Q: What does MACE-MPA-0 (machine-learned potential) give for a Co-for-Fe substitution (Co$_\text{Fe}$) (site 2 of 2) in MnFe$_{3}$Al$_{4}$ in P4/mmm, #123 (1 in 12)?
A: The substitution energy is -0.55 eV.

Q: What does SevenNet-l3i5 (machine-learned potential) give for N substituting for O in Sn2OF5 in C2/m (1 in 4)?
A: The substitution energy is 3.96 eV.

Q: What does DFT-LDA give for a Te-for-S substitution (Te$_\text{S}$) in CdI2-type SiS$_{2}$ (1 in 48) (remark: doubtful: it includes the strain energy of another functional's geometry)?
A: The substitution energy is 1.86 eV.

Task: estimate the r²SCAN+rVV10 result for a Cd-for-Cu substitution (Cd$_\text{Cu}$) in L12 Au$_{3}$Cu (1 in 8).
Answer: substitution energy -0.47 eV

Task: estimate the DFT-LDA result for Cd substituting for Se (site 2 of 3) in HfSe3 in P21/m (1 in 24) (remark: doubtful: it includes the strain energy of another functional's geometry).
Answer: substitution energy -0.11 eV

Task: estimate the HSE06+D3(BJ) result for a Bi-for-Ti substitution (Bi$_\text{Ti}$) in ZrTiSe$_{4}$ in P2/m, #10 (1 in 4) (remark: doubtful: it includes the strain energy of another functional's geometry).
Answer: substitution energy 3.60 eV

Q: What does BEEF-vdW give for a Fe-for-Pt substitution (Fe$_\text{Pt}$) in PtAuCuIn in I$\bar{4}$m2, #119 (1 in 8) (remark: doubtful: it includes the strain energy of another functional's geometry)?
A: The substitution energy is 1.28 eV.

Task: estimate the vdW-DF-cx result for a Ni-for-Hg substitution (Ni$_\text{Hg}$) in HgO in P3$_{2}$21, #154 (1 in 12) (remark: doubtful: it includes the strain energy of another functional's geometry).
Answer: substitution energy 0.31 eV

Task: estimate the DFT (r2SCAN) result for an Ag-for-Zn substitution (Ag$_\text{Zn}$) in Mg$_{2}$Cd$_{2}$ZnS$_{5}$ in Cm, #8 (1 in 5).
Answer: substitution energy 2.62 eV

Task: estimate the DFT (r2SCAN) result for As substituting for Ti in anti-CdI2-type Ti2O in P-3m1 (1 in 18).
Answer: substitution energy 1.17 eV

Q: What does MACE-MPA-0 (machine-learned potential) give for an O-for-N substitution (O$_\text{N}$) in NaBa$_{4}$B$_{3}$N$_{6}$ in Im$\bar{3}$m, #229 (1 in 12)?
A: The substitution energy is -2.87 eV.

Task: estimate the SevenNet-l3i5 (machine-learned potential) result for Cd substituting for Si (12-fold site) in C49 TiSi2 in Cmcm (1 in 20).
Answer: substitution energy 1.68 eV